Computed values

Q: What does the study of adsorption in HSE06 (starting from r2SCAN's structures) give for the (210) Ba2ScPaO6 surface [Fm-3m] (slab: large)?
A: The adsorption energy of CO by HSE06 is -1.01 eV.

Q: What does r2SCAN+rVV10 give for the (11-26) surface of CdIn4P4Se [R3m]?
A: The surface energy is 0.88 J/m2.

Q: What does r2SCAN give for the (121) facet of olivine-type Cd$_2$GeO$_4$?
A: The surface energy is 0.99 J/m2.

Task: estimate the r2SCAN result for BaZnO$_2$ [P3$_1$21].
Answer: depth of the self-trapped hole's level 0.78 eV and hole self-trapping energy 0.28 eV

Q: What does r2SCAN give for LiMgPtAl [F-43m]?
A: The formation energy is -0.78 eV/atom.

Task: estimate the DD-RSH-CAM with spin-orbit coupling result for Hg2ZnS3 [Cmc21].
Answer: calculated band gap 1.58 eV

Q: What does r2SCAN give for Ca$_{12}$AgV$_7$O$_{32}$ [P1]?
A: The shear modulus is 35 GPa and the Young's modulus is 92 GPa.

Task: estimate the r2SCAN result for Sm$_2$PbO [P4/nmm].
Answer: formation energy -2.02 eV/atom

Task: estimate the r2SCAN result for the (001) surface of Ta2MoBe2 [P4/mbm].
Answer: surface energy 3.38 J/m2

Q: What does r2SCAN give for Zn$_{17}$MnW$_{18}$N$_{36}$ [P-3m1]?
A: The calculated band gap is 0.48 eV.

Q: What does r2SCAN give for a tetragonal TmAgTe2(100) slab (remark: on (100), next to Ag, Te and Tm)?
A: The barrier to splitting gaseous H2 in r2SCAN is 1.107 eV, the barrier to splitting adsorbed H2 in r2SCAN is 1.31 eV, the transition-state energy for splitting H2 in r2SCAN is 1.11 eV and the energy of H2's fragments side by side in r2SCAN is 1.09 eV.

Q: What does r2SCAN+rVV10 give for Zr$_2$RuGa$_3$ [P6$_3$/mmc]?
A: The volume is 16.5 Å³/atom.

Q: What does the study of a defect (r2SCAN+rVV10, against HSE06's band edges) give for H at an interstitial site in KPrF$_4$ [Pnma]?
A: The defect's formation energy in mid-gap, under the growth that favours it is 1.35 eV.

Task: estimate the rev-vdW-DF2 result for Si$_{24}$OSe$_{47}$ [P1].
Answer: volume 27.6 Å³/atom

Q: What does r2SCAN+rVV10 give for scheelite-type AgReO$_4$?
A: The shear modulus is 16 GPa and the Young's modulus is 44 GPa.

Q: What does r2SCAN give for the (110) NdCu2Mn5O12 surface [Immm]?
A: The surface energy is 1.30 J/m2.